- CuSe2 (Pa-3): DFT (LDA) lattice parameter along the a axis 5.988 Å, crystallographic density Dx 6.853 g/cc, ⟨dNN⟩ 2.403 Å, min. internuclear distance 2.352 Å; vs measured: a = 6.123 Å (pyrite, synthesized under high pressure)
- (100)-oriented tetragonal O2Zr surface, slab thickness = 14.3 Å: HSE06@PBE (remark: doubtful: the cells may differ in a second way, such as a distortion that only some of them made, so their differences needn't come from the stated change) conduction band minimum below the vacuum level 1.53 eV; vs measured: O2Zr (phase not stated): electron affinity 2.4 eV